{"formula": "the reaction Ru(EtCp)2* + H* → Ru(EtCp)* + EtCpH* on Ru(0001)", "case": "EtCpH: 1-ethylcyclopentadiene", "xc": "RPBE//rev-vdW-DF2", "remark": "this method puts whole depositions too far uphill", "reaction energy relative to isolated adsorbed species, without coadsorbate interactions [eV]": -0.93}